Simulation summary

SrB2C6 (space group Fmm2); DFT (PBEsol); full-QHA α_V/3 at 300 K (PBEsol): 3.4 10⁻⁶/K; PBEsol percentage of the other modes' thermal expansion cancelled at 300 K by phonons that stiffen on expansion: 26 %; mean αK_T from 300 to 1000 K (PBEsol): 1.32 MPa/K
trigonal InGa2AlSe4 (space group P3m1, no. 156); rev-vdW-DF2; total magnetic moment per atom: 0.00 μB per atom
orthorhombic Cu7Ga11S20 (space group P222, no. 16); DFT (r2SCAN); electron effective mass m*: 0.27 m_0
cubic IrInSn (space group F-43m, no. 216); PBEsol with the coupling to phonons; Sommerfeld coefficient: 5.93 mJ/(mol K²)
orthorhombic Mn2FeCoNi (space group Cmcm, no. 63); DFT (r2SCAN); E_form: -0.16 eV atom⁻¹
monoclinic CdBr2Cl4 (space group P2/m, no. 10); DFT (PBE); E_form: -0.48 eV atom⁻¹
rhombohedral Pd3Si (space group R-3c, no. 167); DFT (r2SCAN); mean absorption cross section per unit volume of a small sphere in water at wavelengths from 700 to 1350 nm: 4.1 μm² per μm³; mean absorption cross section per unit volume of a small sphere in water at wavelengths from 400 to 700 nm: 17.2 μm² per μm³
monoclinic Cs3CuTiS4 (space group C2, no. 5); DFT (r2SCAN); ρ: 3.39 g/cm³; decomposition energy (negative if stable): 1 meV per atom; E_coh: 3.90 eV atom⁻¹